Simulation summary

| Crystal | System | Functional | Remark | Result |
|---|---|---|---|---|
| amorphous In-Ga-Zn oxide (In:Ga:Zn = 5:1:3) | O atom (bonded to 3 In and 1 Zn at 2.01 to 2.44 Å), defect-free, quenched sample 3 | r2SCAN with semicore states | such values missed their lab check; a learned potential made the glass | NQCC C_Q for ¹⁷O -2.57 MHz |
| a-In–Ga–Zn–O with cation ratio In:Ga:Zn = 5:1:6 | O atom (bonded to 1 In and 3 Zn at 1.97 to 2.13 Å), pristine, quenched model 4 | r2SCAN | such values missed their lab check; a learned potential made the glass | NQCC C_Q for ¹⁷O 3.02 MHz; quadrupolar asymmetry parameter η$_{Q}$ 0.38 |
| amorphous InGaZnO4 | O atom (bonded to 1 In, 1 Ga and 1 Zn; 2.73 Å from the defect) at an O vacancy holding two H (charge +2; as one H on metal and a hydroxyl; the missing O was bonded to 1 In, 1 Ga and 1 Zn; nearest metals Zn at 1.9 Å, Ga at 2.0 Å, In at 2.5 Å, Ga at 2.7 Å and Ga at 3.1 Å) | HSE06 on r2SCAN geometries | such values missed their lab check; a learned potential made the glass | NQCC C_Q for ¹⁷O 4.69 MHz |
| a-In–Ga–Zn–O with cation ratio In:Ga:Zn = 1:4:1 | O atom (bonded to 2 Ga and 1 Zn; 2.13 Å from the defect) at interstitial H (charge +1; as a hydroxyl; nearest metals Ga at 2.3 Å, Zn at 2.5 Å, Ga at 2.5 Å, Ga at 2.5 Å and Zn at 2.8 Å) | r2SCAN | such values missed their lab check; a learned potential made the glass | NQCC C_Q for ¹⁷O 4.64 MHz; quadrupolar asymmetry parameter η$_{Q}$ 0.80 |
| a-In–Ga–Zn–O with cation ratio In:Ga:Zn = 2:1:1 | O atom (bonded to 2 In, 1 Ga and 1 Zn at 1.87 to 2.26 Å), pristine, quenched model 3 | r2SCAN | such values missed their lab check; a learned potential made the glass | NQCC C_Q for ¹⁷O 2.28 MHz; quadrupolar asymmetry parameter η$_{Q}$ 0.69 |
| amorphous In-Ga-O with In:Ga = 1:1 | O atom (bonded to 1 In and 2 Ga; 2.94 Å from the defect) at an O vacancy holding two H (charge 0; as two H on metals; the missing O was bonded to 1 In and 2 Ga; nearest metals Ga at 1.8 Å, In at 2.1 Å, Ga at 2.9 Å, Ga at 3.0 Å and Ga at 3.3 Å) | r2SCAN | such values missed their lab check; a learned potential made the glass; includes a lasting rearrangement of the glass | NQCC C_Q for ¹⁷O -3.93 MHz; quadrupolar asymmetry parameter η$_{Q}$ 0.61 |
| amorphous In-Zn-O with In:Zn = 5:1 | O atom (bonded to 3 In; 3.87 Å from the defect) at interstitial H (charge +1; as a hydroxyl; nearest metals In at 2.6 Å, In at 2.7 Å, In at 2.7 Å, In at 2.8 Å and In at 3.0 Å) | LAK on r2SCAN geometries | such values missed their lab check; a learned potential made the glass | NQCC C_Q for ¹⁷O 3.14 MHz |
| amorphous Ga-Zn oxide (Ga:Zn = 1:5) | O atom (bonded to 1 Ga and 3 Zn; 3.08 Å from the defect) at an O vacancy holding one H (charge +1; as H on metal; the missing O was bonded to 4 Zn; nearest metals Zn at 1.7 Å, Zn at 2.1 Å, Zn at 2.8 Å, Zn at 3.2 Å and Zn at 3.6 Å) | r2SCAN | such values missed their lab check; a learned potential made the glass; includes a lasting rearrangement of the glass | NQCC C_Q for ¹⁷O 3.27 MHz; quadrupolar asymmetry parameter η$_{Q}$ 0.13 |
| a-In–Ga–Zn–O with cation ratio In:Ga:Zn = 1:3:2 | O atom (bonded to 1 Ga and 3 Zn; 2.90 Å from the defect) at interstitial H (charge +1; as a hydroxyl; nearest metals Zn at 2.4 Å, In at 2.4 Å, Zn at 2.5 Å, Zn at 2.7 Å and Zn at 2.7 Å) | r2SCAN | such values missed their lab check; a learned potential made the glass | NQCC C_Q for ¹⁷O -3.08 MHz; quadrupolar asymmetry parameter η$_{Q}$ 0.31 |
| a-In–Ga–Zn–O with cation ratio In:Ga:Zn = 3:1:2 | O atom (bonded to 3 In and 1 Zn at 2.07 to 2.36 Å), pristine, quenched model 5 | LAK on r2SCAN geometries | such values missed their lab check; a learned potential made the glass | NQCC C_Q for ¹⁷O -2.94 MHz |
| a-In–Ga–Zn–O with cation ratio In:Ga:Zn = 3:1:1 | O atom (bonded to 2 In and 1 Zn at 1.91 to 2.11 Å), pristine, quenched model 1 | LAK on r2SCAN geometries | such values missed their lab check; a learned potential made the glass | NQCC C_Q for ¹⁷O 4.62 MHz |
| a-In–Ga–Zn–O with cation ratio In:Ga:Zn = 2:1:2 | O atom (bonded to 1 In, 1 Ga and 2 Zn; 2.98 Å from the defect) at an O vacancy holding one H (charge +1; as H on metal; the missing O was bonded to 1 In, 1 Ga and 1 Zn; nearest metals Ga at 1.6 Å, Zn at 2.0 Å, In at 2.4 Å, Zn at 3.5 Å and Zn at 3.7 Å) | HSE06 on r2SCAN geometries | such values missed their lab check; a learned potential made the glass; the sign means little, as η is near 1 | NQCC C_Q for ¹⁷O -2.36 MHz |